CuGaAl (space group P4/nmm)
functional: r2SCAN meta-GGA
reflectance (450 nm): 72 %
reflectance (550 nm): 51 %
reflectance (633 nm): 45 %
reflectance (650 nm): 48 %

LaRuIn (space group Pnma)
functional: r2SCAN meta-GGA
reflectance (450 nm): 58 %
reflectance (550 nm): 56 %
reflectance (633 nm): 55 %
reflectance (650 nm): 55 %